DFT results

* clean monoclinic HfO$_2$(001) slab, surface Hf atom (bonded to 4 O, and to Cl of the adsorbate; 0.8 Å below the adsorbate-free surface's top heavy atom) beside reacted HCl (split into Cl (on Hf) and H (on O)), at a coverage of 0.95/nm²: PBEsol ΔSCF on r2SCAN+rVV10 geometries (remark: its lab check passed, but had no case like this; the surface is metastable, as it has a lower form; other products may be lower; less sure for a transition metal in a compound) ΔE$_B$(Hf 4f7/2) relative to the substrate line -0.01 eV